aqueous cleavage of the Ge-Ge bond of GeH2-Ge on an edge of a ten-atom cage cut from germanium and capped with H, as on a (100) face (a cluster model of germanium) by F⁻, microsolvated by 3 additional H2O, c(etchant) = 1 mol/L, direct path without an adduct by ωB97M-V/SMD//B3LYP-D4 (remark: this method missed its lab check; ωB97M-V's barriers for Ge and SiGe are far above those from measured etch rates) -> electronic part (gas phase) of the Gibbs activation barrier at 25 °C 4.9 kJ mol⁻¹, solvation contribution to the Gibbs free energy of activation (implicit solvent, 25 °C) 93.4 kJ mol⁻¹, contribution of the zero-point energy change to the free energy of activation at 25 °C -4.1 kJ mol⁻¹, thermal enthalpy correction to ΔG‡ (excluding ZPE) at 25 °C -1.5 kJ mol⁻¹, activation entropy term −TΔS‡ at 25 °C 62.2 kJ mol⁻¹
cleavage of the Zn–O bond of the Zn(OH)(H2O)2–OGa(OH)2(H2O) cluster by HCl in aqueous solution (model of In, Ga, Zn or Sn oxide, e.g. IGZO or ITO), 3 additional explicit water molecules, 1 M preassociated etchant, incoming ligand binds to the metal first by ωB97M-V/SMD//B3LYP-D4 (remark: this method missed its lab check; the metal has fewer neighbors than in many solids, so may react far more easily than its film; the metal may hold too few waters; ωB97M-V's barriers on metals are below measured ones; forms with a further bridge, which can be much lower, were left out) -> electronic part (gas phase) of the Gibbs activation barrier at 25 °C -11.7 kJ mol⁻¹, solvation contribution to the Gibbs free energy of activation (implicit solvent, 25 °C) 29.7 kJ mol⁻¹, contribution of the zero-point energy change to the free energy of activation at 25 °C 0.1 kJ mol⁻¹, thermal enthalpy correction to ΔG‡ (excluding ZPE) at 25 °C -2.8 kJ mol⁻¹, activation entropy term −TΔS‡ at 25 °C 5.4 kJ mol⁻¹
silicon nitride wet-etch step in which water, aided by H3PO4, cleaves the Si-N bond of the model cluster Si(NH2)3-NHSiH3 in aqueous solution, associative pathway, 3 additional explicit waters, etchant concentration 1 mol/L by ωB97M-V/SMD//B3LYP-D4 (remark: this method missed its lab check; probably overstates the barrier, as another protonated group would leave first; a lower path may exist; ωB97M-V's Si-N barriers are far below those from measured etch rates) -> electronic part (gas phase) of the Gibbs activation barrier at 25 °C 86.5 kJ mol⁻¹, solvation contribution to the Gibbs free energy of activation (implicit solvent, 25 °C) -44.1 kJ mol⁻¹, contribution of the zero-point energy change to the free energy of activation at 25 °C -9.0 kJ mol⁻¹, thermal enthalpy correction to ΔG‡ (excluding ZPE) at 25 °C -1.8 kJ mol⁻¹, activation entropy term −TΔS‡ at 25 °C 4.3 kJ mol⁻¹
Sn–O bond cleavage in Sn(CH3)(OH)2-OSn(OH)2CH3 (tin-oxo photoresist cluster model) by HCl in aqueous solution, 3 additional explicit water molecules, 1 M preassociated etchant, incoming ligand binds to the metal first by ωB97M-V/SMD//B3LYP-D4 (remark: this method missed its lab check; the vibrations don't confirm a saddle; the metal has fewer neighbors than in many solids, so may react far more easily than its film; the metal may hold too few waters; ωB97M-V's barriers on metals are below measured ones; forms with a further bridge, which can be much lower, were left out) -> electronic part (gas phase) of the Gibbs activation barrier at 25 °C 0.9 kJ mol⁻¹, solvation contribution to the Gibbs free energy of activation (implicit solvent, 25 °C) 23.9 kJ mol⁻¹, thermal enthalpy correction to ΔG‡ (excluding ZPE) at 25 °C 0.3 kJ mol⁻¹, activation entropy term −TΔS‡ at 25 °C -0.3 kJ mol⁻¹
aqueous Si-Ge scission with HF as the etching species (Si(GeH3)(OH)2-GeH3 cluster for SiGe), associative pathway, 4 additional explicit waters, etchant concentration 1 mol/L by ωB97M-V/SMD//B3LYP-D4 (remark: this method missed its lab check; ωB97M-V's barriers for Ge and SiGe are far above those from measured etch rates) -> electronic part (gas phase) of the Gibbs activation barrier at 25 °C -8.5 kJ mol⁻¹, solvation contribution to the Gibbs free energy of activation (implicit solvent, 25 °C) -7.6 kJ mol⁻¹, contribution of the zero-point energy change to the free energy of activation at 25 °C 8.6 kJ mol⁻¹, thermal enthalpy correction to ΔG‡ (excluding ZPE) at 25 °C -3.9 kJ mol⁻¹, activation entropy term −TΔS‡ at 25 °C 64.3 kJ mol⁻¹
the aqueous cleavage of the Si-O bond of Si(CH3)(OH)2-OSiH3 (a cluster model of a low-k organosilicate) by water, no further explicit waters, etchant at 1 mol/L, associative path by ωB97M-V/SMD//B3LYP-D4 (remark: this method missed its lab check) -> electronic part (gas phase) of the Gibbs activation barrier at 25 °C 116.9 kJ mol⁻¹, solvation contribution to the Gibbs free energy of activation (implicit solvent, 25 °C) -0.1 kJ mol⁻¹, contribution of the zero-point energy change to the free energy of activation at 25 °C 6.1 kJ mol⁻¹, thermal enthalpy correction to ΔG‡ (excluding ZPE) at 25 °C -4.8 kJ mol⁻¹, activation entropy term −TΔS‡ at 25 °C 32.4 kJ mol⁻¹
the aqueous cleavage of the Ge-Ge bond of GeH3-GeH3 (a cluster model of germanium) by water (helped by NH3), 3 further explicit waters, etchant at 1 mol/L, direct path with no adduct by ωB97M-V/SMD//B3LYP-D4 (remark: this method missed its lab check; ωB97M-V's barriers for Ge and SiGe are far above those from measured etch rates) -> electronic part (gas phase) of the Gibbs activation barrier at 25 °C 98.9 kJ mol⁻¹, solvation contribution to the Gibbs free energy of activation (implicit solvent, 25 °C) -2.8 kJ mol⁻¹, contribution of the zero-point energy change to the free energy of activation at 25 °C -7.3 kJ mol⁻¹, thermal enthalpy correction to ΔG‡ (excluding ZPE) at 25 °C -0.8 kJ mol⁻¹, activation entropy term −TΔS‡ at 25 °C 51.0 kJ mol⁻¹
Sc-O bond breaking by H2O2(aq), without O-O scission, in Sc2O3 modeled as a Sc(OH)F(H2O)-OSc(OH)2(H2O) cluster, microsolvated by 3 extra waters, 1 mol/L etchant, metal binds the entering ligand first by ωB97M-V/SMD//B3LYP-D4 (remark: this method missed its lab check; the metal has fewer neighbors than in many solids, so may react far more easily than its film; the metal may hold too few waters; ωB97M-V's barriers on metals are below measured ones; forms with a further bridge, which can be much lower, were left out) -> electronic part (gas phase) of the Gibbs activation barrier at 25 °C 26.2 kJ mol⁻¹, solvation contribution to the Gibbs free energy of activation (implicit solvent, 25 °C) 22.0 kJ mol⁻¹, contribution of the zero-point energy change to the free energy of activation at 25 °C -5.1 kJ mol⁻¹, thermal enthalpy correction to ΔG‡ (excluding ZPE) at 25 °C -3.8 kJ mol⁻¹, activation entropy term −TΔS‡ at 25 °C 7.2 kJ mol⁻¹
water-only wet step that hydrolyses the Si-O bond of SiF3-OSi(CH3)3 (silylated oxide or low-k film cluster model), associative reaction in pure water with 3 more waters included explicitly by ωB97M-V/SMD//B3LYP-D4 (remark: this method missed its lab check) -> electronic part (gas phase) of the Gibbs activation barrier at 25 °C 6.7 kJ mol⁻¹, solvation contribution to the Gibbs free energy of activation (implicit solvent, 25 °C) -20.9 kJ mol⁻¹, contribution of the zero-point energy change to the free energy of activation at 25 °C 7.3 kJ mol⁻¹, thermal enthalpy correction to ΔG‡ (excluding ZPE) at 25 °C -1.3 kJ mol⁻¹, activation entropy term −TΔS‡ at 25 °C 49.3 kJ mol⁻¹
oxidation of the Si–Ge bond in the SiGe cluster model SiH2(GeH3)-GeH3 by HOCl in aqueous solution, oxidation by a one-step mechanism, 1 mol dm⁻³ etchant, 3 explicit water molecules added by ωB97M-V/SMD//B3LYP-D4 (remark: this method missed its lab check; only the oxidant's O transfer was searched, and its Cl transfer may be much faster; ωB97M-V's barriers for Ge and SiGe are far above those from measured etch rates) -> electronic part (gas phase) of the Gibbs activation barrier at 25 °C 95.1 kJ mol⁻¹, solvation contribution to the Gibbs free energy of activation (implicit solvent, 25 °C) -40.1 kJ mol⁻¹, contribution of the zero-point energy change to the free energy of activation at 25 °C -0.3 kJ mol⁻¹, thermal enthalpy correction to ΔG‡ (excluding ZPE) at 25 °C 1.6 kJ mol⁻¹, activation entropy term −TΔS‡ at 25 °C 49.6 kJ mol⁻¹